transition-state theory on rev-vdW-DF2//r2SCAN+rVV10 (no better than guessing on published processes) predicts that the initial uptake of tetrakis(dimethylamido)hafnium after the inhibitor butanal (100 Pa; a layer with a one-molecule gap in each cell wherever it stays) on W(110) (bare) against a-Si3N4 terminated by NH2 at 4.3 per nm² and NH at 4.3 per nm² (gas-phase precursor at a pressure of 10 Pa) (remark: this method missed its lab check on sticking probabilities; first steps on ideal surfaces, not a film's selectivity; one patch of a glass that a learned potential made; the slab has a lower form; this approach missed its lab check on selectivity; uptake on W(110) may be too high) has an orders of magnitude by which uptake on W(110) is faster than on Si3N4 at 150 °C of -3.7, an orders of magnitude by which uptake on W(110) is faster than on Si3N4 at 250 °C of -3.0 and an orders of magnitude by which uptake on W(110) is faster than on Si3N4 at 350 °C of -2.5.